| formula | system | functional | remark | Hirshfeld charge on Ir in the product [e] |
|---|---|---|---|---|
| oxidative addition reaction Ir(Me-amd)(CO)2(g) + HI(g) → IrH(Me-amd)I(CO)2(g) | Me-amd: N,N'-dimethylacetamidinate | ωB97X-D3(BJ) | the path may end in a higher isomer of the product | 0.18 |
| oxidative addition reaction Ir(Me-amd)(CO)2(g) + CH3OH(g) → IrH(Me-amd)(CH3O)(CO)2(g) | Me-amd: N,N'-dimethylacetamidinate | ωB97X-D3(BJ) | a species has a lower, rearranged form | 0.26 |
| vapor-phase conversion of IrCl3 into Ir(SiH3)2Cl3 via Si2H6 oxidative addition | - | ωB97X-D3(BJ) | a species has a lower, rearranged form | 0.18 |
| gas-phase oxidative addition of GeH4 to Ir(acac)(CO)2 to give IrH(GeH3)(acac)(CO)2 | acac: acetylacetonate | ωB97X-D3(BJ) | - | 0.13 |
| gas-phase oxidative addition Ir(hfac)(CO)2 + N2H4 → Ir(hfac)(NH2)2(CO)2 | hfac: hexafluoroacetylacetonate | ωB97X-D3(BJ) | - | 0.34 |
| vapor-phase conversion of Ir(CH2CHCH2)(CO)2 into IrH(CH2CHCH2)(CH3O)(CO)2 via CH3OH oxidative addition | - | ωB97X-D3(BJ) | - | 0.20 |